[PBE0@PBE] calcium metaniobate (CaNb2O6) (#60), biaxially strained by +1.5% in the (001) plane, cell otherwise fixed (remark: doubtful: the step to a band edge, which was taken from another method's bands, may not hold here): computed band gap = 6.51 eV
[GGA-PBEsol] SnGe2N4 (#74), (001)-plane biaxial strain: -1%: lattice constant a = 5.950 Å, lattice constant b = 5.990 Å, lattice constant c = 8.577 Å, density = 6.954 g/cm³, mean distance to the nearest neighbour = 1.954 Å, shortest distance from N to its first shell of neighbours = 1.880 Å